compound  symmetry  system  method  result
tetragonal GaInCu₂S₄  I4̄  Ga-on-In antisite defect (Ga_{In}), under the most favorable growth conditions for the defect  r²SCAN with HSE06 band edges  formation energy with Fermi level at valence band top (charge 0) 0.06 eV
LaV3O9  P21/m  F on O's site, site 4f at 0.28 0.11 0.78, in the growth that favours it most  r²SCAN with HSE06 band edges  formation energy with Fermi level at valence band top (charge +1) -2.11 eV; formation energy with Fermi level at valence band top (charge 0) 0.33 eV; formation energy with Fermi level at valence band top (charge -1) 4.49 eV
orthorhombic MgTe₂O₅  Pbcn  Al incorporated on the Mg sublattice (Al_{Mg}), under the most favorable growth conditions for the defect  r²SCAN with HSE06 band edges  formation energy with Fermi level at valence band top (charge +1) -0.75 eV; formation energy with Fermi level at valence band top (charge -1) 4.41 eV
polar orthorhombic ZrO₂  -  Fe incorporated on the Zr sublattice (Fe_{Zr}), under the most favorable growth conditions for the defect  r²SCAN with HSE06 band edges  formation energy with Fermi level at valence band top (charge -3) 12.16 eV; formation energy with Fermi level at valence band top (charge -4) 17.42 eV